First-principles data

- ZnS (P3m1), S on Zn's site, site 1b at 1/3 2/3 0.13, in the growth that favours it most: r2SCAN with HSE06 band edges defect formation energy E^f for a mid-gap Fermi level 2.38 eV
- ordered Mg0.5Zn0.5S (Pmc2_1, orthorhombic), Nd incorporated on the Zn sublattice, in the growth that favours it most: r2SCAN with HSE06 band edges (remark: further charges may be stable) defect formation energy E^f for a mid-gap Fermi level 0.99 eV
- divanadium pentoxide (C2/m, monoclinic), interstitial Li, in equilibrium with the phases into which the crystal would decompose: r2SCAN+rVV10 with HSE06 band edges (remark: further charges may be stable) defect formation energy E^f for a mid-gap Fermi level -0.32 eV
- magnesium boronitride (P6_3/mmc, hexagonal), S incorporated on the N sublattice, site 2c at 1/3 2/3 0.25, in the growth that favours it most: r2SCAN with HSE06 band edges (remark: further charges may be stable) defect formation energy E^f for a mid-gap Fermi level 0.50 eV
- tin hexaselenohypodiphosphate (P2_1/c, monoclinic), Sb incorporated on the Se sublattice, site 4e at 0.29 0.7 0.96, in the growth that favours it most: r2SCAN+rVV10 with HSE06 band edges (remark: further charges may be stable) defect formation energy E^f for a mid-gap Fermi level 1.29 eV
- HgCd2SeS2 (Cmc2_1, orthorhombic), Cd-site vacancy, in the growth that favours it most: r2SCAN+rVV10 with HSE06 band edges defect formation energy E^f for a mid-gap Fermi level 1.86 eV
- chalcopyrite Ga0.5Al0.5As, As antisite on the Ga site, in the growth that favours it most: r2SCAN with HSE06 band edges (remark: further charges may be stable) defect formation energy E^f for a mid-gap Fermi level 1.45 eV
- β-Ga2O3 (C2/m), Ce on Ga's site, site 4i at 0.34 0 0.19, in the growth that favours it most: r2SCAN with HSE06 band edges (remark: further charges may be stable) defect formation energy E^f for a mid-gap Fermi level 0.77 eV